Computed values

Within DFT-r2SCAN, RuZnO4 [P2/c] (600 K) is found to have a lattice thermal conductivity κ_L of 2.7 W/m·K, a k_L (no isotope scattering) of 2.7 W/m·K, a lattice thermal conductivity at a grain size of 100 nm of 2.4 W/m·K, a lattice heat diffusivity of 0.74 mm²/s, a C_V of 3.61 MJ/(m³ K) and a heat-capacity-weighted anharmonic linewidth-to-frequency ratio in percent of 5.7. Within HSE06 + SOC, Tc2P3 [C2/m] is found to have an intrinsic conductivity per relaxation time σ/τ at room temperature along the least conductive axis of 69 ×10¹⁸ per Ω m s, an intrinsic conductivity per relaxation time σ/τ at 600 K along the least conductive axis of 69 ×10¹⁸ per Ω m s and an intrinsic conductivity per relaxation time σ/τ at 900 K along the least conductive axis of 71 ×10¹⁸ per Ω m s.